Calculated properties

According to RPBE on rescaled r²SCAN geometries, an unsupported nanowire of diameter 0.65 nm with its axis along [0001], made of trigonal Ta2N (space group P-3m1) (12-atom Ta8N4 repeat unit, axial transport at 300 K) (remark: not checked against measurements; another spin state competes) has a ballistic conductance G_b of 1.68 G₀, a G_ballistic/A of 0.390 ×10¹⁵ S/m², a conductance per unit cross section relative to bulk in the ballistic limit of 0.437, a (σ/τ)/(σ/τ)_bulk at equal constant τ of 0.0751 and a relative contribution of the majority spin channel to the total ballistic conductance of 70 %.
According to PBEsol on rescaled r²SCAN geometries, an unsupported nanowire of diameter 0.78 nm with its axis along [110], made of cubic TaN (space group Fm-3m) (14-atom Ta7N7 repeat unit, axial transport at 300 K) (remark: not checked against measurements) has a ballistic-limit conductance (chemical potential shift Δμ = -0.2 eV) of 3.00 G₀, a ballistic-limit conductance (chemical potential shift Δμ = -0.1 eV) of 3.00 G₀, a ballistic-limit conductance (chemical potential shift Δμ = +0.1 eV) of 3.23 G₀ and a ballistic-limit conductance (chemical potential shift Δμ = +0.2 eV) of 3.60 G₀.
At the PBEsol on rescaled r²SCAN geometries level, a free-standing 0.74 nm diameter [0001] nanowire of Re (space group P63/mmc) (13 atoms per repeat, 300 K, current along the wire) (remark: not checked against measurements) shows a ballistic conductance G_b of 4.74 G₀, a G_ballistic/A of 0.864 ×10¹⁵ S/m², a conductance per unit cross section relative to bulk in the ballistic limit of 0.563, a (σ/τ)/(σ/τ)_bulk at equal constant τ of 0.307 and a relative contribution of the majority spin channel to the total ballistic conductance of 80 %.
According to RPBE on rescaled r²SCAN geometries, an unsupported nanowire of diameter 0.63 nm with its axis along [110], made of tetragonal Al3Os2 (space group I4/mmm) (10-atom Al6Os4 repeat unit, axial transport at 300 K) (remark: not checked against measurements; functionals differ widely on its moments) has a ballistic-limit conductance (chemical potential shift Δμ = -0.2 eV) of 2.83 G₀, a ballistic-limit conductance (chemical potential shift Δμ = -0.1 eV) of 3.00 G₀, a ballistic-limit conductance (chemical potential shift Δμ = +0.1 eV) of 3.63 G₀ and a ballistic-limit conductance (chemical potential shift Δμ = +0.2 eV) of 3.74 G₀.
At the RPBE on rescaled r²SCAN geometries level, an unsupported nanowire of diameter 0.44 nm with its axis along [10-10], made of trigonal Al3Pd2 (space group P-3m1) (7-atom Al4Pd3 repeat unit, axial transport at 300 K) (remark: not checked against measurements; partly reconstructed from the ideal cut; run without spin, though it may be magnetic) shows a ballistic conductance G_b of 1.55 G₀, a G_ballistic/A of 0.766 ×10¹⁵ S/m², a conductance per unit cross section relative to bulk in the ballistic limit of 1.37 and a (σ/τ)/(σ/τ)_bulk at equal constant τ of 1.17.
At the PBEsol on rescaled r²SCAN geometries level, an unsupported nanowire of diameter 1.28 nm with its axis along [100], made of tetragonal AlTi (space group P4/mmm) (indexed on the four-atom cell, periodic unit of 32 atoms (Al16Ti16), 300 K, current along the nanowire) (remark: not checked against measurements) shows a ballistic-limit conductance (chemical potential shift Δμ = -0.2 eV) of 7.20 G₀, a ballistic-limit conductance (chemical potential shift Δμ = -0.1 eV) of 5.17 G₀, a ballistic-limit conductance (chemical potential shift Δμ = +0.1 eV) of 5.72 G₀ and a ballistic-limit conductance (chemical potential shift Δμ = +0.2 eV) of 6.38 G₀.
At the PBEsol + non-self-consistent spin-orbit coupling on rescaled r²SCAN geometries level, an unsupported nanowire of diameter 0.47 nm with its axis along [010], made of orthorhombic PdSi (space group Pnma) (4-atom Pd2Si2 repeat unit, axial transport at 300 K) (remark: not checked against measurements; gapped, so only thermal carriers conduct and the value is very unsure) shows a ballistic conductance G_b of 0.183 G₀, a G_ballistic/A of 0.0836 ×10¹⁵ S/m², a conductance per unit cross section relative to bulk in the ballistic limit of 0.170 and a (σ/τ)/(σ/τ)_bulk at equal constant τ of 0.107.
At the PBEsol on rescaled r²SCAN geometries level, an unsupported nanowire of diameter 0.8 nm with its axis along [110], made of cubic HfN (space group Fm-3m) (14-atom Hf7N7 repeat unit, axial transport at 300 K) (remark: not checked against measurements) shows a ballistic-limit conductance (chemical potential shift Δμ = -0.2 eV) of 2.17 G₀, a ballistic-limit conductance (chemical potential shift Δμ = -0.1 eV) of 2.81 G₀, a ballistic-limit conductance (chemical potential shift Δμ = +0.1 eV) of 4.32 G₀ and a ballistic-limit conductance (chemical potential shift Δμ = +0.2 eV) of 4.58 G₀.
At the RPBE on rescaled r²SCAN geometries level, an unsupported nanowire of diameter 1.54 nm with its axis along [110], made of cubic Ta (space group Im-3m) (temperature 300 K, axial current flow, 48 atoms in the 1D unit cell) (remark: not checked against measurements; functionals differ widely on its moments) shows a ballistic-limit conductance (chemical potential shift Δμ = -0.2 eV) of 13.2 G₀, a ballistic-limit conductance (chemical potential shift Δμ = -0.1 eV) of 11.2 G₀, a ballistic-limit conductance (chemical potential shift Δμ = +0.1 eV) of 12.9 G₀ and a ballistic-limit conductance (chemical potential shift Δμ = +0.2 eV) of 11.7 G₀.
At the RPBE on rescaled r²SCAN geometries level, an unsupported nanowire of diameter 2.05 nm with its axis along [100], made of cubic Nb (space group Im-3m) (temperature 300 K, axial current flow, 60 atoms in the 1D unit cell) (remark: not checked against measurements; the k-mesh may miscount a channel) shows a ballistic conductance G_b of 50.3 G₀, a G_ballistic/A of 1.16 ×10¹⁵ S/m², a conductance per unit cross section relative to bulk in the ballistic limit of 0.615 and a (σ/τ)/(σ/τ)_bulk at equal constant τ of 0.461.
According to r²SCAN on rescaled PBEsol geometries, a free-standing 0.47 nm diameter [111] nanowire of Co (space group Fm-3m) (10 atoms per repeat, 300 K, current along the wire) (remark: not checked against measurements; partly reconstructed from the ideal cut; a lower magnetic state may have been missed; the density wasn't fully converged) has a ballistic-limit conductance (chemical potential shift Δμ = -0.2 eV) of 2.33 G₀, a ballistic-limit conductance (chemical potential shift Δμ = -0.1 eV) of 2.39 G₀, a ballistic-limit conductance (chemical potential shift Δμ = +0.1 eV) of 2.02 G₀ and a ballistic-limit conductance (chemical potential shift Δμ = +0.2 eV) of 1.77 G₀.
At the RPBE on rescaled r²SCAN geometries level, an unsupported nanowire of diameter 2.44 nm with its axis along [100], made of cubic AlIr (space group Pm-3m) (104-atom Al52Ir52 repeat unit, axial transport at 300 K) (remark: not checked against measurements) shows a ballistic conductance G_b of 30.4 G₀, a G_ballistic/A of 0.493 ×10¹⁵ S/m², a conductance per unit cross section relative to bulk in the ballistic limit of 1.43 and a (σ/τ)/(σ/τ)_bulk at equal constant τ of 1.08.
According to PBEsol + non-self-consistent spin-orbit coupling on rescaled r²SCAN geometries, a free-standing 1.21 nm diameter [110] nanowire of OsAl (space group Pm-3m) (36 atoms per repeat, as Al18Os18, 300 K, current along the wire) (remark: not checked against measurements; functionals differ widely on its moments; run without spin, though it may be magnetic) has a ballistic-limit conductance (chemical potential shift Δμ = -0.2 eV) of 6.08 G₀, a ballistic-limit conductance (chemical potential shift Δμ = -0.1 eV) of 5.63 G₀, a ballistic-limit conductance (chemical potential shift Δμ = +0.1 eV) of 5.70 G₀ and a ballistic-limit conductance (chemical potential shift Δμ = +0.2 eV) of 4.75 G₀.
At the r²SCAN level, an unsupported nanowire of diameter 0.63 nm with its axis along [0001], made of hexagonal IrAl3 (space group P6_3/mmc) (16-atom Al12Ir4 repeat unit, axial transport at 300 K) (remark: not checked against measurements; partly reconstructed from the ideal cut; another spin state competes) shows a ballistic-limit conductance (chemical potential shift Δμ = -0.2 eV) of 2.24 G₀, a ballistic-limit conductance (chemical potential shift Δμ = -0.1 eV) of 2.58 G₀, a ballistic-limit conductance (chemical potential shift Δμ = +0.1 eV) of 2.18 G₀ and a ballistic-limit conductance (chemical potential shift Δμ = +0.2 eV) of 1.68 G₀.
At the GGA-PBEsol level, an unsupported nanowire of diameter 0.48 nm with its axis along [100], made of cubic Ni (space group Fm-3m) (temperature 300 K, axial current flow, 6 atoms in the 1D unit cell) (remark: not checked against measurements) shows a ballistic conductance G_b of 3.02 G₀, a G_ballistic/A of 1.30 ×10¹⁵ S/m², a conductance per unit cross section relative to bulk in the ballistic limit of 0.670, a (σ/τ)/(σ/τ)_bulk at equal constant τ of 0.897 and a relative contribution of the majority spin channel to the total ballistic conductance of 50 %.
According to PBEsol on rescaled r²SCAN geometries, an unsupported nanowire of diameter 0.46 nm with its axis along [110], made of cubic AlNb3 (space group Pm-3n) (7-atom Al2Nb5 repeat unit, axial transport at 300 K) (remark: not checked against measurements) has a ballistic-limit conductance (chemical potential shift Δμ = -0.2 eV) of 0.725 G₀, a ballistic-limit conductance (chemical potential shift Δμ = -0.1 eV) of 1.23 G₀, a ballistic-limit conductance (chemical potential shift Δμ = +0.1 eV) of 0.968 G₀ and a ballistic-limit conductance (chemical potential shift Δμ = +0.2 eV) of 0.680 G₀.
At the RPBE on rescaled r²SCAN geometries level, an unsupported nanowire of diameter 0.47 nm with its axis along [10-10], made of trigonal Al3Ni2 (space group P-3m1) (9-atom Al5Ni4 repeat unit, axial transport at 300 K) (remark: not checked against measurements; partly reconstructed from the ideal cut; functionals differ widely on its moments; its moments gain little, and may vanish with more k-points) shows a ballistic-limit conductance (chemical potential shift Δμ = -0.2 eV) of 1.99 G₀, a ballistic-limit conductance (chemical potential shift Δμ = -0.1 eV) of 2.36 G₀, a ballistic-limit conductance (chemical potential shift Δμ = +0.1 eV) of 2.30 G₀ and a ballistic-limit conductance (chemical potential shift Δμ = +0.2 eV) of 2.34 G₀.
At the RPBE on rescaled r²SCAN geometries level, a free-standing 0.47 nm diameter [110] nanowire of AuAl2 (space group Fm-3m) (4 atoms per repeat, as Al3Au, 300 K, current along the wire) (remark: not checked against measurements; partly reconstructed from the ideal cut) shows a ballistic conductance G_b of 2.96 G₀, a G_ballistic/A of 1.31 ×10¹⁵ S/m², a conductance per unit cross section relative to bulk in the ballistic limit of 1.88 and a (σ/τ)/(σ/τ)_bulk at equal constant τ of 1.62.